Computed values

Calculations on an In atom (with a share of the trapped electrons; neighbours O at 2.07, 2.09 and 2.21 Å; nearest metal Zn at 2.63 Å; 1.83 Å from the defect) at an O vacancy holding one H (charge -1; as H on metal; the missing O was bonded to 2 In, 1 Ga and 1 Zn; nearest metals Zn at 1.8 Å, In at 1.8 Å, Ga at 1.9 Å, In at 2.7 Å and Ga at 3.3 Å) in a-InGaZnO4 (cooling rate 270 K/ps) with LAK ΔSCF on r2SCAN geometries (remark: not checked against measurements; a learned potential made the glass; it may ionize in a larger cell; metals trap two of the electrons, and in HSE06 such forms are almost never as stable as charge +1; includes a lasting rearrangement of the glass; without the cell's charged background, about 0.2 eV higher per unit of positive charge) yield an In 3d core-level binding energy shift relative to the In average in the defect-free film of -0.96 eV.